At the ωB97M-V/SMD//B3LYP-D4 level, the third intermediate of the water etch of GeO<sub>2</sub>, for hydrolytic cleavage of the Ge-O bond of the cluster Ge(OH)<sub>3</sub>-OGe(OH)<sub>3</sub> in aqueous solution (4 further explicit waters, in pure water, associative path; at this point: adduct) shows a Ge–O(leaving group) Wiberg bond index of 0.33, an IAO partial charge of the central Ge of 1.74 e and an IAO-derived partial atomic charge on the O being displaced of -0.81 e.
According to ωB97M-V/SMD//B3LYP-D4, the intermediate in the aqueous cleavage of the Ge-O bond of Ge(GeH3)2(OH)-OGeH3 (a cluster model of germanium's native oxide) by HF (3 further explicit waters, etchant at 1 mol/L, associative path; at this point: adduct) has a Ge–O(leaving group) Wiberg bond index of 0.18, an IAO partial charge of the central Ge of 0.94 e, an IAO-derived partial atomic charge on the O being displaced of -0.84 e and a Ge-F Wiberg bond order (new bond) of 0.49.
At the ωB97M-V/SMD//B3LYP-D4 level, transition state 2 of the Ge(OGeH<sub>3</sub>)<sub>2</sub>(OH)-OGeH<sub>3</sub> + HF<sub>2</sub>⁻ reaction in aqueous solution (Ge–O scission, cluster model of GeO<sub>2</sub>) (3 further explicit waters, etchant at 1 mol/L, associative path; at this point: H transfer) (remark: the vibrations don't confirm a saddle) shows a Ge–O(leaving group) Wiberg bond index of 0.49, an IAO partial charge of the central Ge of 1.73 e and an IAO-derived partial atomic charge on the O being displaced of -0.85 e.
According to ωB97M-V/SMD//B3LYP-D4, the intermediate in the aqueous cleavage of the Ge-O bond of GeH3-OH by water (3 further explicit waters, in pure water, associative path; at this point: adduct) has a Ge–O(leaving group) Wiberg bond index of 0.52, an IAO partial charge of the central Ge of 0.80 e and an IAO-derived partial atomic charge on the O being displaced of -0.72 e.